Simulation summary

When Ni at the Σ5 (310)[001] symmetric tilt grain boundary in fcc Ag (one solute atom per 1.07 nm²) is calculated with r2SCAN (remark: this method missed its lab check), the ΔE<sub>seg</sub> for the most stable segregation site, bulk Ag substitutional reference (negative = attractive) is -0.31 eV.